Calculated properties

Ni9Si2Sb in #123, neutral Sb antisite on the Si site, supercell size: 48 atoms
functional: hybrid DFT (HSE06)
remark: doubtful: the average over energy may be far from the value at the Fermi level itself, and can even change the other way
DOS within ~0.4 eV of E_F: 0.323 states/eV per atom

La5YAs6 in #12
functional: r2SCAN+SOC
DOS within ~0.4 eV of E_F: 0.089 states/eV per atom

CsC in Pnma, (010) surface, 7.4 Å film
functional: vdW-DF2
remark: doubtful: it includes the strain energy of another functional's geometry
surface formation energy: 0.30 J/m2

Na2SnI4 in #65
functional: PET-OMat-S (machine-learned potential)
average volume per atom: 40.1 A^3/atom

CrPS4 in #12
functional: SCAN+rVV10
net spin moment: 0.50 μB per atom

Au3Ag2In in P-6m2, neutral In vacancy, 24-atom cell
functional: MS-PBEl
remark: doubtful
DOS within ~0.4 eV of E_F: 0.341 states/eV per atom

EuNiGe3 in #107
functional: DFT-PBEsol
DOS within ~0.4 eV of E_F: 1.119 states/eV per atom
spin polarization P close to the Fermi level: 72.48 %
largest atomic spin magnetic moment: 6.705 Bohr magnetons

marcasite-type NiSe2, (100)-oriented surface, 9.7 Å slab
functional: MS-PBEl
remark: doubtful: it includes the strain energy of another functional's geometry
surface formation energy: 0.63 J/m2

Fe7Rh in #229, neutral Fe vacancy (next to 6 Fe and 2 Rh), supercell size: 32 atoms
functional: PBEsol+DMFT
largest long-lived d-shell local moment in the paramagnetic state: 2.340 Bohr magnetons
largest instantaneous d-shell moment m_inst: 2.657 Bohr magnetons

ordered CaCd0.25Hg0.75Ge in #121
functional: DFT-PBEsol
DOS within ~0.4 eV of E_F: 0.305 states/eV per atom
mixing enthalpy with respect to P4/nmm CaHgGe and P4/nmm CaCdGe: -2.116 meV/atom

SrAu2Zn2 in Cmme, Ga substituting for Zn (4-fold site), 1 in 12
functional: SG4
substitutional energy: -0.34 eV

Sr2VN3 in #15, (001)-oriented surface, 12.2 Å slab
functional: HISS+SOC
ionization potential (IP): 4.71 eV

Pd5S2 in #2, neutral Pd vacancy (3-fold site), supercell size: 28 atoms
functional: hybrid DFT (HSE06)
DOS within ~0.4 eV of E_F: 0.386 states/eV per atom

La2PtSe in P63/mmc
functional: hybrid DFT (HSE06)
calculated energy band gap: 0.00 eV

Mo5Ge3 in #15, Zn incorporated on the Ge sublattice (next to 10 Mo), 1 of 12 replaced
functional: hybrid DFT (HSE06)
DOS within ~0.4 eV of E_F: 0.416 states/eV per atom

LaPbSbO6 in #149
functional: r2SCANh
calculated largest eigenvalue gap in the neighborhood of the Fermi level: 3.522 eV
calculated energy gap between occupied and unoccupied states: 3.522 eV

MgYNiCu in #216, neutral Mg antisite on the Cu site, 32-atom host supercell, chemical potentials taken from the elemental phases
functional: PET-OMat-S (machine-learned potential)
E_f: 0.62 eV

Ag2Cu5Al5 in #156, neutral Cu antisite on the Al site (site 5 of 5), 48-atom host supercell, chemical potentials taken from the elemental phases
functional: hybrid DFT (HSE06)
remark: doubtful: it includes the strain energy of another functional's geometry
E_f: -0.65 eV

Ag3BrI2 in Cm, neutral O interstitial, 30-atom cell
functional: DFT-PBEsol
calculated largest eigenvalue gap in the neighborhood of the Fermi level: 1.121 eV
calculated energy gap between occupied and unoccupied states: 1.121 eV

WOBr2I2 in #12
functional: DFT (r2SCAN)
DOS within ~0.4 eV of E_F: 0.215 states/eV per atom

ScNi2Ge2 in #139, Y incorporated on the Sc sublattice, 1 of 5 replaced
functional: DFT-PBEsol
substitutional energy: -0.49 eV

ordered Ta0.5Nb0.5As in #44, neutral Ta antisite on the Nb site, 36-atom supercell at -2.4% (001) epitaxial strain ({001} in tetragonal indexing), pure-element chemical potentials
functional: optB86b-vdW
remark: doubtful: it includes the strain energy of another functional's geometry
E_f: 0.31 eV

Cs2AsP2 in #12
functional: PBEsol+D3(BJ)
conduction-band effective mass: 0.49 m0

ordered ZrS1.5Te0.5 in #12, neutral Te vacancy, 36-atom host supercell, chemical potentials taken from the elemental phases
functional: HSE06+D3(BJ)
remark: doubtful: it includes the strain energy of another functional's geometry
E_f: 3.02 eV